Simulation summary

r2SCAN+rVV10 predicts that a zero-bias MIM junction of FE Hf0.5Zr0.5O2(001) (Pca2_1) with W(110) on both sides (8 cation planes thick, ordered alloy, bcc W strained to fit the film, abrupt single-domain model, polarization counted from cubic fluorite, with V in place of all the outermost cations and 1/2 O added for each outermost cation at its top interface, polarized toward the top interface, at the interface that the polarization points away from) (remark: not checked against measurements) has an areal density of contacts from the film's Zr to the electrode's W of 13.9 per nm², a shortest length of contacts from the film's Zr to the electrode's W of 2.96 Å and a mean length of contacts from the film's Zr to the electrode's W of 3.43 Å.